{"compound": "KAsSe2", "space_group": "Cc", "method": "HSE06", "calculated band gap [eV]": 2.3}
{"compound": "Cu₂HfGa", "space_group": "P6₃/mmc, #194", "method": "r2SCAN+rVV10", "bulk modulus [GPa]": 153}
{"compound": "Tl₂TiO₃", "space_group": "Pnma, #62", "system": "start: r²SCAN", "method": "GW (G0W0@r2SCAN)", "calculated band gap [eV]": 3.3}
{"compound": "Be₈Ge₈BiAs₃P₁₂", "space_group": "C2, #5", "system": "light: sun, lifetime: 1, gap: HSE06, bands: semilocal", "method": "a photovoltaic cell's simulation (drift-diffusion, with HSE06's gap and AMSET on r2SCAN's bands)", "cell efficiency in sunlight [%]": 5.5, "open-circuit voltage in sunlight [V]": 0.34, "short-circuit current per watt in sunlight [mA/W]": 258, "fill factor in sunlight [%]": 63}
{"compound": "BaMg₆Ge₂", "space_group": "P4/mmm, #123", "system": "interstitial aluminum (Alᵢ)", "method": "r2SCAN", "remark": "with the framework broken", "binding energy of one added Al atom [eV]": -2.00}
{"compound": "Ca₃Cd₃Ga₈(001) surface", "space_group": "Immm, #71", "method": "r2SCAN", "surface energy [J/m2]": 0.7}
{"compound": "InGaAl₂O₆", "space_group": "C2/c, #15", "method": "r2SCAN+rVV10", "shear modulus [GPa]": 66, "Young's modulus [GPa]": 168}
{"compound": "DyMo₄Tc₂Se₈", "space_group": "P1̄, #2", "method": "r2SCAN", "density [g/cm³]": 7.50, "energy above competing phases [meV/atom]": 63, "states at Fermi level [per eV per atom]": 0.49}